Calculated properties

non-polar orthorhombic (Pbcn) HfO2 with La on 3.12% of the cation sites and H on 1.56% of the anion sites, stress-free, one quasi-random Hf31LaO63H cell | PBEsol (remark: not checked against measurements) | shortest edge of the pseudocubic cell 4.932 Å | middle edge of the pseudocubic cell 5.206 Å | longest edge of the pseudocubic cell 5.707 Å
non-polar orthorhombic (Pbcn) HfO2 with Al on 6.25% of the cation sites and Ta on 6.25% of the cation sites, clamped to the polar phase's (001) plane at 0% biaxial strain, in its own lowest orientation, one quasi-random Hf28Al2Ta2O64 cell | LDA (remark: not checked against measurements) | shortest edge of the pseudocubic cell 4.941 Å | middle edge of the pseudocubic cell 5.178 Å | longest edge of the pseudocubic cell 5.507 Å